PtNiCu6 (C2/m, no. 12), neutral platinum antisite on the copper site (next to 8 Cu, 1 Ni and 3 Pt), supercell of 32 atoms / r2SCAN / mean density of states in a window of roughly ±0.4 eV centred on EF: 0.522 states/eV per atom
Rb2K2AuBr2Cl (P2/m, no. 10) / MN12-SX / theoretical bandgap energy: 3.41 eV
TaW4S9Te (R3m, no. 160), neutral missing tungsten atom (site 1 of 4), supercell of 45 atoms / r2SCAN+rVV10 / mean density of states in a window of roughly ±0.4 eV centred on EF: 0.167 states/eV per atom
AgCu2PS4 (Pmn2_1, no. 31), tin substitutional on copper, 1 in every 8 substituted / revPBE0 (remark: doubtful) / theoretical largest gap near EF: 1.458 eV
Fe3O4 (Fd-3m, no. 227), zirconium substitutional on iron (4-fold site), x_Zr = 16.7% / PBEsol (remark: doubtful: the cells may be in different spin or electronic states, so their differences needn't come from the stated change) / mean density of states in a window of roughly ±0.4 eV centred on EF: 0.617 states/eV per atom / spin polarization P close to the Fermi level: -72.74 % / total spin magnetic moment of the cell: 22 Bohr magnetons / maximum spin magnetic moment on a single atom: 3.694 Bohr magnetons
Ca2MgS3 (Immm, no. 71) / WC (remark: doubtful) / conduction-band effective mass: 0.40 mₑ
ordered Hf0.75Ti0.25Te2 (R-3m, no. 166) / vdW-DF3-opt2 (remark: doubtful: it includes the strain energy of another functional's geometry) / ΔEf: -0.77 eV/atom
TaMn2Ga (P4/mmm), V substituting for Ta, 1 in 8 / PBEsol (remark: doubtful) / mean density of states in a window of roughly ±0.4 eV centred on EF: 0.693 states/eV per atom / spin polarization P close to the Fermi level: -58.84 % / total spin magnetic moment of the cell: 16.46 Bohr magnetons / maximum spin magnetic moment on a single atom: 1.340 Bohr magnetons
FePt (C2/m) / rev-vdW-DF2 / mean density of states in a window of roughly ±0.2 eV centred on EF: 0.830 states/eV per atom / Fermi velocity averaged over the Fermi surface: 3.350 10⁵ m/s / spin polarization P close to the Fermi level: -39.45 % / maximum spin magnetic moment on a single atom: 2.806 Bohr magnetons [measured: FePt (chemically ordered): ordered moment 2.8 μB (for Fe, neutron diffraction)]
La2Ag4AlCdIn2 (P4mm, no. 99) / MACE-MPA-0 (machine-learned potential) / average volume per atom: 24.4 Å³/atom
K2HSBr (P21/m), (010) surface, 14.4 Å film / mBEEF / theoretical bandgap energy: 3.76 eV
Ti4Ni3PtGe4 (P-43m, no. 215) / HSE06 / average volume per atom: 15.4 Å³/atom
CrRh5(10-10) surface (P-62m, no. 189), film 12.0 angstroms in thickness / r2SCAN+rVV10 / specific surface energy: 3.27 J/m2
Ca2RuH6(111) surface (Fm-3m, no. 225), film 8.2 angstroms in thickness / r2SCAN+D3(BJ)-ATM / E_vac − E_VBM: 4.05 eV
LaFeSi2 (Cmcm, no. 63) / PBEsol / mean density of states in a window of roughly ±0.4 eV centred on EF: 0.625 states/eV per atom
MgIr3 (I4/mmm, no. 139), neutral interstitial hydrogen atom, iridium-rich, 32 atoms/cell / AM05 (remark: doubtful: it includes the strain energy of another functional's geometry) / E_f: 0.18 eV
Ti4AgZn, (110) surface slab, ~8 Å thick, outermost Ag replaced by Au / HSEsol / mean density of states in a window of roughly ±0.2 eV centred on EF: 0.422 states/eV per atom / spin polarization P close to the Fermi level: 24.81 % / maximum spin magnetic moment on a single atom: 1.131 Bohr magnetons
Ba6PdN (C2/m, no. 12) / r2SCAN / mean density of states in a window of roughly ±0.4 eV centred on EF: 0.957 states/eV per atom
Cu2TlAlSe4 (I-42m, no. 121), manganese substitutional on copper, 1 in every 8 substituted / LDA (remark: doubtful: the moment doesn't fit the electron count, so bands are partly filled on this k-mesh) / total spin magnetic moment of the cell: 4.594 Bohr magnetons / maximum spin magnetic moment on a single atom: 4.418 Bohr magnetons
ordered LaCd0.5Zn0.5AsO (P-4m2, no. 115), neutral interstitial fluorine atom, relative to the pure elements, supercell of 32 atoms / HSE06 (remark: doubtful: it includes the strain energy of another functional's geometry) / E_f: -2.07 eV
RhCo5Ni (R3m, no. 160) / PBEsol (remark: without LO-TO splitting) / highest phonon wavenumber at q = 0 (without LO–TO splitting): 289 cm⁻¹
LiCuAl2Se4 (I-42m, no. 121), neutral missing lithium atom, supercell of 32 atoms / r2SCAN (remark: doubtful) / total spin magnetic moment of the cell: 0.332 Bohr magnetons / maximum spin magnetic moment on a single atom: 0.099 Bohr magnetons
CuC4N2H4Cl2, Zn substituting for Cu in a sheet, 1 in 4 / r2SCAN / E_vac − E_VBM: 5.92 eV
LaCuNiGe2(100) surface (P4/nmm, no. 129), film 8.4 angstroms in thickness / HSE06 / theoretical bandgap energy: 0.00 eV
MgFeRhPt(110) surface (F-43m, no. 216), film 4.3 angstroms in thickness / PBEsol / WF: 4.37 eV
La6C2N(010) surface (C2/m, no. 12), film 5.5 angstroms in thickness / HSE06 / mean density of states in a window of roughly ±0.2 eV centred on EF: 0.866 states/eV per atom
YAuSi (P-6m2, no. 187) / r2SCAN / lattice parameter along the a axis: 4.218 angstrom / cell length c: 4.046 angstrom / mass per unit volume: 8.363 g/cm^3 / average nearest-neighbour interatomic distance: 2.679 angstrom / shortest interatomic contact: 2.435 angstrom
Sc2RuAl3 (P6_3/mmc, no. 194) / r2SCAN / average volume per atom: 17.1 Å³/atom
SnS(001) surface (P2_12_12_1, no. 19), film 19.4 angstroms in thickness / MS0 / E_vac − E_CBM: 3.67 eV [measured: SnS (Pnma): electron affinity 3.65 eV (single crystal, 300 K, XPS and IPES)]
HfSn2GeO8 (Cmmm), (100) surface, 9.9 Å film / optB86b-vdW (remark: doubtful: it includes the strain energy of another functional's geometry) / specific surface energy: 1.34 J/m2
SrZrO3 (Pnma), In substituting for Sr, 1 in 8 / GAM (remark: doubtful: it includes the strain energy of another functional's geometry) / substitution energy E_sub: 4.61 eV
AuAg12Sn3 (Amm2, no. 38), neutral missing silver atom (site 2 of 7), supercell of 32 atoms / r2SCAN / mean density of states in a window of roughly ±0.4 eV centred on EF: 0.292 states/eV per atom